Computed values

We ran LDA on tetragonal Ga₂Au₂Ba (I4/mmm) (remark: doubtful: it includes the strain energy of another functional's geometry) and found that its energy of formation is -0.60 eV/atom.
We ran PBEsol on Zn3CdSb8 (P1) and found that its energy of formation is 0.03 eV/atom.
When cubic IrWTa₂ (Fm3̄m) is calculated with SevenNet-0 (machine-learned potential), the energy of formation is -0.39 eV/atom.
When cubic CoCaAgH₆ (F4̄3m) is calculated with PET-OMat-S+D3(BJ) (machine-learned potential), the energy of formation is -0.29 eV/atom.
When cubic Mg₃Ca (Fm3̄m) is calculated with MS-B86bl, the energy of formation is -0.02 eV/atom.
When orthorhombic GaAlFe₆Ge₄ (Immm) is calculated with SevenNet-l3i5 (machine-learned potential), the energy of formation is -0.24 eV/atom.
When BaSr2CaS4 (Cmmm) is calculated with LDA, the energy of formation is -2.29 eV/atom.
We ran PET-OMAD-S (machine-learned potential) on TiZrBi (I4/mmm) and found that its energy of formation is -0.23 eV/atom.